Calculated properties

| Crystal | Case | Method | Remark | Result |
|---|---|---|---|---|
| adsorbed acacH (enol) on the bare InP(110) surface | 0.68 intact molecules per nm² | RPBE-D3//r2SCAN+rVV10 | the same calculation in r2SCAN+rVV10 missed its lab check | adsorption energy, defined as E(adsorbate/surface) − E(surface) − E(free adsorbate) -0.75 eV |
| gas-phase dissociative electron attachment e⁻ + Hf(OtBu)3 → Hf(OtBu)2⁻ + OtBu | - | r2SCAN-D4//ωB97X-D3(BJ) | not checked against measurements | thermodynamic energy threshold E_thr at 0 K 4.81 eV |
| CCCHCHCHCC(a) → CCCHCCHCC(a) + H(a) on the Ru(101̄5) facet | - | harmonic transition-state theory on RPBE//rev-vdW-DF2 | - | log10(k_f/s⁻¹) at 200 °C -2.3; log10(k_f/s⁻¹) at 300 °C 0.4; log10(k_f/s⁻¹) at 400 °C 2.3; log10 of the reverse rate constant in s⁻¹ at 300 °C, per site at unit coverages 1.4 |
| slab model of the orthorhombic Pca21 Hf₀.₅Zr₀.₅O₂ (010) surface (free-standing, 6 cation layers) | polar axis along c, alternating Hf and Zr planes, clean surfaces | HSE06 on r2SCAN+rVV10 geometries | not checked against measurements; the k-mesh can miss a band edge | mean IE of the two faces 8.11 eV; mean of the top- and bottom-surface EAs 2.86 eV; computed VBM–CBM gap (counting any surface states) 5.25 eV |